According to ωB97M-V/SMD//B3LYP-D4, the aqueous oxidation of the Ge-Ge bond of Ge(GeH3)2(OH)-GeH3 (a cluster model of germanium) by peracetic acid (3 further explicit waters, etchant at 1 mol/L, one-step oxidation) (remark: this method missed its lab check) has a free energy of the pre-reaction complex with respect to the isolated reactants at 25 °C of 16.1 kJ/mol and a free energy of the product complex with respect to the isolated reactants at 25 °C of -359.1 kJ/mol. At the PBE0-D3(BJ)/SMD//B3LYP-D4 level, hydrolytic cleavage of the gallium–arsenic bond of the GaAs model compound Ga(OH)2(H2O)-AsH2 by H3O⁺ in aqueous acid (hydrolytic pathway, 1 M etchant, 6 added explicit waters) (remark: this method missed its lab check; includes the metal's uptake of water; the metal may hold too few waters) shows a free energy of the pre-reaction complex with respect to the isolated reactants at 25 °C of -35.2 kJ/mol, a Gibbs energy of the first transition state relative to the separated reactants (3 H transfers, 25 °C) of 35.2 kJ/mol, a relative Gibbs free energy of the intermediate at 25 °C (bond not yet cleaved, nothing new on the metal centre apart from water, separated reactants = 0) of 1.0 kJ/mol and a free energy of the product complex with respect to the isolated reactants at 25 °C of -14.1 kJ/mol. At the DLPNO-CCSD(T)/CBS//B3LYP-D4 plus ωB97M-V/SMD solvation level, the aqueous SiH(SiH3)2-H + HF2⁻ reaction (Si-H cleavage, Si cluster model) (4 extra explicit H2O, [etchant] = 1 M, associative pathway) (remark: this method missed its lab check) shows a free energy of the pre-reaction complex with respect to the isolated reactants at 25 °C of 31.7 kJ/mol, a ΔG‡(TS1) vs. separated reactants (Si–F formation, 25 °C) of 85.9 kJ/mol, a free energy ΔG of the reaction intermediate referenced to infinitely separated reactants (adduct, 25 °C) of 75.6 kJ/mol, a ΔG(TS2, Si–H cleavage + H transfer) vs. separated reactants at 25 °C of 92.3 kJ/mol and a free energy of the product complex with respect to the isolated reactants at 25 °C of -32.1 kJ/mol. According to ωB97M-V/C-PCM//B3LYP-D4, the aqueous cleavage of the Si-O bond of Si(OH)2F-OSi(OH)3 (a cluster model of SiO2) by HCl (3 further explicit waters, etchant at 1 mol/L, its parts already together, associative path) (remark: this method missed its lab check) has a free energy of the pre-reaction complex with respect to the isolated reactants at 25 °C of 2.2 kJ/mol, a free energy ΔG of the reaction intermediate referenced to infinitely separated reactants (adduct, 25 °C) of 70.9 kJ/mol, a ΔG‡(TS2) with respect to the separated reactants for Si–O bond scission at 25 °C of 78.4 kJ/mol and a free energy of the product complex with respect to the isolated reactants at 25 °C of 60.2 kJ/mol. At the ωB97M-V/C-PCM//B3LYP-D4 level, the aqueous cleavage of the Si-Br bond of Si(SiH3)3-Br (a cluster model of silicon after a halogen's etch) by water (helped by NH3) (3 further explicit waters, etchant at 1 mol/L, direct path with no adduct) (remark: this method missed its lab check) shows a free energy of the pre-reaction complex with respect to the isolated reactants at 25 °C of 31.4 kJ/mol and a free energy of the product complex with respect to the isolated reactants at 25 °C of -51.4 kJ/mol. At the ωB97M-V/C-PCM//B3LYP-D4 level, the aqueous cleavage of the Si-O bond of SiF3-OSi(OH)3 (a cluster model of SiO2) by two HF (3 further explicit waters, etchant at 1 mol/L, its parts already together, associative path) (remark: this method missed its lab check) shows a free energy of the pre-reaction complex with respect to the isolated reactants at 25 °C of 23.4 kJ/mol, an activation free energy ΔG‡ from the isolated reactants to TS1 at 25 °C (H transfer with formation of the Si-F bond) of 52.7 kJ/mol, a ΔG(INT1, adduct) at 25 °C relative to separated reactants of 11.8 kJ/mol, a Gibbs free energy ΔG at 25 °C of the second transition state, in which the Si–F bond forms and hydrogen is transferred, referenced to infinitely separated reactants of 43.6 kJ/mol, a relative Gibbs energy of the adduct INT2 (25 °C, separated reactants as zero) of 26.3 kJ/mol and a TS3 free energy referenced to the free reactants (H transfer, 25 °C) of 27.7 kJ/mol. According to PBE0-D3(BJ)/SMD//B3LYP-D4, the aqueous cleavage of the Sn-O bond of Sn(OH)3-OGa(OH)2(H2O) (a cluster model of an oxide of In, Ga, Zn or Sn, such as IGZO or ITO) by water (hydrolysis pathway, in pure water, 3 extra water molecules treated explicitly) (remark: this method missed its lab check; includes the metal's uptake of water; the metal may hold too few waters; forms with a further bridge, which can be much lower, were left out) has a free energy of the pre-reaction complex with respect to the isolated reactants at 25 °C of -54.7 kJ/mol, a G(TS) − ΣG(isolated reactants) for Sn–O bond cleavage at 25 °C of -17.3 kJ/mol and a free energy of the product complex with respect to the isolated reactants at 25 °C of -35.3 kJ/mol. At the LC-ωPBE-D3(BJ)/SMD//B3LYP-D4 level, Ge–H bond oxidation by peracetic acid (PAA) in water for the GeH(SiH3)(OH)-H cluster model of SiGe (concerted oxidation with 3 additional explicit waters, etchant concentration 1 mol L⁻¹) (remark: this method missed its lab check) shows a free energy of the pre-reaction complex with respect to the isolated reactants at 25 °C of 21.4 kJ/mol, a transition-state free energy relative to infinitely separated reactants at 25 °C (Ge–O and H–O bonds form as Ge–H and O–O bonds break) of 144.2 kJ/mol and a free energy of the product complex with respect to the isolated reactants at 25 °C of -365.5 kJ/mol. At the PBE0-D3(BJ)/SMD//B3LYP-D4 level, the hydrolysis of the Si-H bond of Si(GeH3)(SiH3)(OH)-H (SiGe cluster model) in water (3 additional explicit water molecules, pure water, direct pathway without an adduct) (remark: this method missed its lab check) shows a free energy of the pre-reaction complex with respect to the isolated reactants at 25 °C of 9.6 kJ/mol, a Gibbs free energy of activation for Si–O bond formation, Si–H bond cleavage and 3 H transfers at 25 °C relative to the separated reactants of 97.7 kJ/mol and a free energy of the product complex with respect to the isolated reactants at 25 °C of -55.3 kJ/mol. According to DLPNO-CCSD(T)/CBS//B3LYP-D4 plus ωB97M-V/SMD solvation, the wet-etch step in which aqueous F⁻ breaks the Si-O bond of the SiO2 cluster model Si(OSiH3)(OH)2-OH (3 extra explicit H2O, [etchant] = 1 M, associative pathway) (remark: this method missed its lab check) has a free energy of the pre-reaction complex with respect to the isolated reactants at 25 °C of 13.7 kJ/mol, a ΔG‡(TS1) vs. separated reactants (Si–F formation, 25 °C) of 52.9 kJ/mol, a free energy ΔG of the reaction intermediate referenced to infinitely separated reactants (adduct, 25 °C) of 24.7 kJ/mol, a Gibbs free energy of TS2 (Si–O bond cleavage with 2 H transfers) relative to the separated reactants at 25 °C of 83.9 kJ/mol and a free energy of the product complex with respect to the isolated reactants at 25 °C of 25.4 kJ/mol. According to LC-ωPBE-D3(BJ)/SMD//B3LYP-D4, the aqueous cleavage of the Ge-O bond of GeH3-OH by H3PO4 (3 further explicit waters, etchant at 1 mol/L, associative path) (remark: this method missed its lab check) has a free energy of the pre-reaction complex with respect to the isolated reactants at 25 °C of 15.6 kJ/mol, a relative Gibbs free energy of TS1 (Ge-O bond forming and 2 H transfers, 25 °C, separated reactants set to zero) of 53.2 kJ/mol, a free energy ΔG of the reaction intermediate referenced to infinitely separated reactants (adduct, 25 °C) of 53.5 kJ/mol and a Gibbs energy of the Ge–O cleavage/H-transfer transition state TS2 at 25 °C relative to the reactants at infinite separation of 51.8 kJ/mol. According to PBE0-D3(BJ)/SMD//B3LYP-D4, the aqueous cleavage of the Si-Sn bond of Si(OH)3-SnH3 (a cluster model of SiGeSn) by OH⁻ (3 further explicit waters, etchant at 1 mol/L, associative path) (remark: this method missed its lab check) has a free energy of the pre-reaction complex with respect to the isolated reactants at 25 °C of -18.3 kJ/mol, an activation free energy ΔG‡ from the isolated reactants to TS1 at 25 °C (H transfer with formation of the Si-O bond) of 38.8 kJ/mol, a ΔG(INT1, adduct) at 25 °C relative to separated reactants of 13.3 kJ/mol, a ΔG‡(TS2) with respect to the separated reactants for Si–Sn bond scission at 25 °C of 29.5 kJ/mol, a G(INT2) − G(separated reactants) at 25 °C (bond broken, new group on the center) of -82.3 kJ/mol and a TS3 free energy referenced to the free reactants (H transfer, 25 °C) of -34.7 kJ/mol. At the ωB97M-V/SMD//B3LYP-D4 level, the SiF-Si + OH⁻ reaction in water (Si–Si cleavage, (111)-like corner of the H-capped Si10 cage) (3 extra explicit H2O, [etchant] = 1 M, associative pathway) (remark: this method missed its lab check) shows a free energy of the pre-reaction complex with respect to the isolated reactants at 25 °C of 31.1 kJ/mol, a ΔG‡(TS1) vs. separated reactants (Si–O formation, 25 °C) of 49.0 kJ/mol, a ΔG(INT1, adduct) at 25 °C relative to separated reactants of -20.7 kJ/mol, a G(INT2) − G(separated reactants) at 25 °C (bond broken, new group on the center) of -6.8 kJ/mol, a TS3 free energy referenced to the free reactants (H transfer, 25 °C) of 9.9 kJ/mol and a free energy of the product complex with respect to the isolated reactants at 25 °C of -91.3 kJ/mol. At the r2SCAN-D4/SMD//B3LYP-D4 level, the H3PO4-induced splitting of the Si–N bond in a water-solvated silicon nitride cluster (Si(NH2)F2-N(SiH3)2) (3 extra explicit H2O, [etchant] = 1 M, associative pathway) (remark: this method missed its lab check) shows a free energy of the pre-reaction complex with respect to the isolated reactants at 25 °C of 26.2 kJ/mol, an activation free energy ΔG‡ from the isolated reactants to TS1 at 25 °C (H transfer with formation of the Si-O bond) of 32.3 kJ/mol, a ΔG(INT1, adduct) at 25 °C relative to separated reactants of 16.1 kJ/mol, a relative Gibbs energy of the adduct INT2 (25 °C, separated reactants as zero) of -23.6 kJ/mol, a ΔG(isolated reactants → TS3) at 25 °C with the Si-O bond forming in TS3 of -16.5 kJ/mol and a G_rel of the 3rd intermediate (adduct, T = 25 °C, zero at isolated reactants) of -29.3 kJ/mol. At the PBE0-D3(BJ)/SMD//B3LYP-D4 level, the aqueous cleavage of the Si-N bond of Si(CH3)(OH)2-NHSiH3 (a cluster model of SiCN) by OH⁻ (3 further explicit waters, etchant at 1 mol/L, associative path) (remark: this method missed its lab check) shows a free energy of the pre-reaction complex with respect to the isolated reactants at 25 °C of 5.7 kJ/mol, a ΔG‡(TS1) vs. separated reactants (Si–O formation, 25 °C) of 56.7 kJ/mol, a free energy ΔG of the reaction intermediate referenced to infinitely separated reactants (adduct, 25 °C) of 44.6 kJ/mol, a Gibbs energy of the Si–N cleavage/H-transfer transition state TS2 at 25 °C relative to the reactants at infinite separation of 67.3 kJ/mol and a free energy of the product complex with respect to the isolated reactants at 25 °C of -33.9 kJ/mol. According to ωB97M-V/C-PCM//B3LYP-D4, aqueous-phase Si–N bond cleavage by H2O in the silicon nitride model cluster Si(OH)3-NHSiF3 (neat H₂O, associative path, 3 added explicit H₂O) (remark: this method missed its lab check) has a free energy of the pre-reaction complex with respect to the isolated reactants at 25 °C of 12.4 kJ/mol, a free energy ΔG of the reaction intermediate referenced to infinitely separated reactants (adduct, 25 °C) of 88.0 kJ/mol, a Gibbs energy of the Si–N cleavage/H-transfer transition state TS2 at 25 °C relative to the reactants at infinite separation of 94.4 kJ/mol and a free energy of the product complex with respect to the isolated reactants at 25 °C of -11.0 kJ/mol. According to ωB97M-V/C-PCM//B3LYP-D4, the aqueous cleavage of the Ga-P bond of Ga(OH)2(H2O)-PH2 (a cluster model of GaP) by water (2 further explicit waters, in pure water, hydrolysis) (remark: this method missed its lab check; includes the metal's uptake of water; the metal may hold too few waters) has a free energy of the pre-reaction complex with respect to the isolated reactants at 25 °C of -13.5 kJ/mol, a ΔG(TS1) vs. separated reactants (H transfer, 25 °C) of 59.5 kJ/mol, a relative Gibbs free energy of the intermediate at 25 °C (bond not yet cleaved, nothing new on the metal centre apart from water, separated reactants = 0) of 17.7 kJ/mol and a free energy of the product complex with respect to the isolated reactants at 25 °C of -12.1 kJ/mol. According to PBE0-D3(BJ)/SMD//B3LYP-D4, Si-O bond breaking by H2O in the water-solvated Si(OH)F2-OSi(OH)3 cluster model of SiO2 (neat H₂O, associative path, 3 added explicit H₂O) (remark: this method missed its lab check) has a free energy of the pre-reaction complex with respect to the isolated reactants at 25 °C of -11.3 kJ/mol, a ΔG‡(TS1) vs. separated reactants (Si–O formation, 25 °C) of 27.5 kJ/mol, a ΔG(INT1, adduct) at 25 °C relative to separated reactants of 16.1 kJ/mol, a Gibbs energy ΔG of transition state 2 (transfer of hydrogen) relative to the infinitely separated reactants at 25 °C of 22.4 kJ/mol, a relative Gibbs energy of the adduct INT2 (25 °C, separated reactants as zero) of 19.6 kJ/mol and a TS3 free energy referenced to the free reactants (H transfer, 25 °C) of 34.3 kJ/mol. At the ωB97M-V/SMD//B3LYP-D4 level, the aqueous Si-Si bond oxidation reaction Si(SiH3)2(OH)-SiH3 + HOCl (cluster model of silicon) (concerted oxidation with 3 additional explicit waters, etchant concentration 1 mol L⁻¹) (remark: this method missed its lab check) shows a free energy of the pre-reaction complex with respect to the isolated reactants at 25 °C of 23.5 kJ/mol, a Gibbs energy of the transition state relative to the separated reactants (2 Si-O bonds form, Si-Si breaks, O-Cl breaks and 2 H transfers, 25 °C) of 76.1 kJ/mol and a free energy of the product complex with respect to the isolated reactants at 25 °C of -434.8 kJ/mol. According to PBE0-D3(BJ)/SMD//B3LYP-D4, the Si–C bond-breaking reaction of Si(OH)3-CH2SiH3 (a cluster modeling SiC or SiCO) with F⁻ in water (3 extra explicit H2O, [etchant] = 1 M, associative pathway) (remark: this method missed its lab check) has a free energy of the pre-reaction complex with respect to the isolated reactants at 25 °C of 8.3 kJ/mol, a free energy ΔG of the reaction intermediate referenced to infinitely separated reactants (adduct, 25 °C) of 47.3 kJ/mol, a relative free energy of TS2 at 25 °C (Si-C cleavage and H transfer, separated reactants taken as zero) of 135.0 kJ/mol and a free energy of the product complex with respect to the isolated reactants at 25 °C of -49.4 kJ/mol. According to PBE0-D3(BJ)/SMD//B3LYP-D4, the aqueous cleavage of the Si-H bond of SiH-H on an edge of a ten-atom cage cut from silicon and capped with H, as on a (100) face (a cluster model of silicon) by F⁻ (3 extra explicit H2O, [etchant] = 1 M, associative pathway) (remark: this method missed its lab check) has a free energy of the pre-reaction complex with respect to the isolated reactants at 25 °C of 31.7 kJ/mol, a ΔG‡(TS1) vs. separated reactants (Si–F formation, 25 °C) of 62.3 kJ/mol, a free energy ΔG of the reaction intermediate referenced to infinitely separated reactants (adduct, 25 °C) of 51.6 kJ/mol, a ΔG(TS2, Si–H cleavage + H transfer) vs. separated reactants at 25 °C of 113.4 kJ/mol and a free energy of the product complex with respect to the isolated reactants at 25 °C of -1.3 kJ/mol. According to PBE0-D3(BJ)/SMD//B3LYP-D4, the aqueous cleavage of the Sn-N bond of Sn(OH)3-NHSn(OH)3 (a cluster model of the oxidised surface of a nitride of Sn) by HF with H3O⁺ (3 further explicit waters, etchant at 1 mol/L, its parts already together, a path on which the metal first binds the new group) (remark: this method missed its lab check; includes the metal's uptake of water; the metal may hold too few waters; forms with a further bridge, which can be much lower, were left out) has a free energy of the pre-reaction complex with respect to the isolated reactants at 25 °C of -98.5 kJ/mol, a ΔG‡(TS1) vs. separated reactants (Sn–F formation, 25 °C) of -78.4 kJ/mol, a free energy at 25 °C of the intermediate with the bond unbroken and a new non-aqua ligand on the metal centre, relative to the isolated reactants of -145.7 kJ/mol, a ΔG‡(TS2) with respect to the separated reactants for Sn–N bond scission at 25 °C of -73.8 kJ/mol and a free energy of the product complex with respect to the isolated reactants at 25 °C of -147.0 kJ/mol. According to LC-ωPBE-D3(BJ)/SMD//B3LYP-D4, the aqueous oxidation of the Si-Sn bond of SiH2(OH)-SnH3 (a cluster model of SiGeSn) by peracetic acid (3 further explicit waters, etchant at 1 mol/L, multistep oxidation) (remark: this method missed its lab check) has a free energy of the pre-reaction complex with respect to the isolated reactants at 25 °C of 14.1 kJ/mol, a relative Gibbs free energy of TS1 (Si-O bond forming and 2 H transfers, 25 °C, separated reactants set to zero) of 65.8 kJ/mol, a free energy ΔG of the reaction intermediate referenced to infinitely separated reactants (adduct, 25 °C) of 63.8 kJ/mol, a G_rel of TS2 (Sn–O formation, Si–Sn and O–O scission, H-transfer, 25 °C, zero at isolated reactants) of 77.6 kJ/mol and a free energy of the product complex with respect to the isolated reactants at 25 °C of -446.3 kJ/mol. According to r2SCAN-D4/SMD//B3LYP-D4, the aqueous cleavage of the Ge-H bond of GeH(GeH3)2-H (a cluster model of germanium) by HCl (3 further explicit waters, etchant at 1 mol/L, its parts already together, direct path with no adduct) (remark: this method missed its lab check) has a free energy of the pre-reaction complex with respect to the isolated reactants at 25 °C of 30.2 kJ/mol, a Gibbs free energy of activation for Ge–Cl bond formation, Ge–H bond cleavage and 2 H transfers at 25 °C relative to the separated reactants of 108.2 kJ/mol and a free energy of the product complex with respect to the isolated reactants at 25 °C of 5.2 kJ/mol.